First-principles data

ordered PdNi₂Zn₀.₅Cd₂.₅ [I4/mmm, no. 139], at 6 gigapascals by r²SCAN => lattice parameter a 4.138 angstrom, c-axis lattice parameter 20.07 angstrom, theoretical density 10.39 g/cm3, average distance from each atom to its closest neighbor 2.622 angstrom, shortest center-to-vertex distance in the Cd coordination polyhedron 2.540 angstrom, maximum first-shell Cd–neighbour separation r_max 3.163 angstrom
MoIn₄ [Im-3m, no. 229] by PBEsol => atomic volume 25.2 Å³/atom
ZnAsS₃ [C2/m, no. 12], biaxially strained by +0.5% in the (001) plane by r2SCAN+D3(BJ) (remark: without LO-TO splitting) => highest optical phonon frequency at Γ 423 cm-1
CrNi [P4/mmm, no. 123] by LDA (remark: without LO-TO splitting) => highest optical phonon frequency at Γ 307 cm-1
MgHg₂O₃ [P-3m1, no. 164] by PBEsol => atomic volume 12.6 Å³/atom
Sr₄AgAu₃P₂Sb₂ [Imm2, no. 44] by PBEsol => near-Fermi-level density of states (DOS, window half-width ≈ 0.4 eV) 0.237 states/eV per atom, arithmetic mean of the Voigt and Reuss shear moduli 32.83 GPa, Hill-averaged Young's modulus 83.28 GPa, highest zone-center phonon frequency of the computed cell 239.7 cm-1, alloy formation enthalpy from the P-6m2 parent compounds Sr₂Ag₂PSb and Sr₂Au₂PSb 2.353 meV/atom, ν_H 0.268
Ta₄RhAu₃ [I4/mmm, no. 139] by PET-OMat-S (machine-learned potential) => formation energy from the elements -0.16 eV per atom
Tl₂LiAgThO₄ [Cm, no. 8] by PBEsol (remark: without LO-TO splitting) => highest optical phonon frequency at Γ 668 cm-1
Mg4RhPd2Au [R-3m] by PET-MAD-S 1.6 (machine-learned potential) => atomic volume 15.8 Å³/atom
MoAlB4 [P6/mmm] by HSE12s (remark: without LO-TO splitting) => highest optical phonon frequency at Γ 924 cm-1
CsRb₂InBr₃Cl [Pm, no. 6], biaxially strained by -0.8% in the (001) plane by SevenNet-l3i5 (machine-learned potential) => energy relative to the unstrained structure 0.147 meV/atom, average in-plane normal stress (+ tensile, − compressive) -0.076 GPa
VMnAl [I4mm, no. 107] by PBEsol => near-Fermi-level density of states (DOS, window half-width ≈ 0.2 eV) 0.920 states/eV per atom, avg. Fermi velocity v_F 2.292 10⁵ m/s, arithmetic mean of the Voigt and Reuss shear moduli 98.41 GPa, Hill-averaged Young's modulus 251.8 GPa, elastic stiffness c11 340.4 GPa, elastic stiffness c12 123.9 GPa
MoPt₃ [Pmmm, no. 47] by HSE06 (remark: without LO-TO splitting) => highest optical phonon frequency at Γ 200 cm-1
Ca₂NiPtIn₄ [Amm2, no. 38] by PBEsol => B_0 71 GPa
ordered Cs₀.₅Rb₀.₅KAuBi [Pm, no. 6] by PBEsol (remark: doubtful) => average ε_∞ 8.888, directionally averaged long-wavelength refractive index 2.981
Ta₄ON [I-4m2, no. 119], at the lattice parameters of Ta₄CN by AM05 => near-Fermi-level density of states (DOS, window half-width ≈ 0.2 eV) 0.447 states/eV per atom
TaTiC₂ [Pmmn, no. 59] by MACE-MPA-0 (machine-learned potential) => atomic volume 10.7 Å³/atom
8H-SiC [P6₃mc, no. 186], under uniaxial strain of +1.5% in the [0001] direction by PBEsol => energy relative to the unstrained structure 3.790 meV/atom, stress along the uniaxial loading direction (positive for tension) 7.816 GPa
CrSi2 [P6422] by LDA (remark: doubtful: it includes the strain energy of another functional's geometry) => formation energy from the elements -0.39 eV per atom; vs measured: formation enthalpy -80 kJ/mol (298 K)
KAlSe2 [C2] by vdW-DF3-opt1 => atomic volume 32.3 Å³/atom
Ca₄N₂HCl [R-3m, no. 166] by PBEsol => B_0 59 GPa
FrBiF₆ [R-3, no. 148] by SOGGA (remark: doubtful) => hole effective mass (harmonic mean over directions) 3.868 m0
InSbS₃ [C2/m, no. 12], biaxially strained by -0.5% in the (100) plane by PET-MAD-S 1.6+D3(BJ) (machine-learned potential) => atomic volume 23.9 Å³/atom
TiPt₈ [I4/mmm, no. 139] by WC => near-Fermi-level density of states (DOS, window half-width ≈ 0.2 eV) 0.924 states/eV per atom